First-principles data

We ran r2SCAN+rVV10 on the reaction In-O-H* + GaMe3 → In-O-GaMe2* + CH4 (next cycle's ligand exchange; following O-H* + InMe3 → O-InMe2* + CH4 and then O-InMe2* + H2O → O-InMe(OH)* + CH4 and then O-InMe(OH)* + H2O → O-In(OH)2* + CH4; the grafted In is bonded to one O and one OH of the surface) on α-cristobalite SiO2(101) with 4.9 single silanols per nm² (1.63 nm² cell) (remark: the saddle covers only a later part of the step; the starting surface has a lower form; charges from the smooth valence density) and found that its Bader charge of the reacting O atom at the transition state is -1.26 e, its Bader charge of the reacting H atom at the transition state is 0.45 e, its Bader charge of the reacting Ga atom at the transition state is 1.47 e and its Bader charge of the reacting C atom at the transition state is -0.28 e.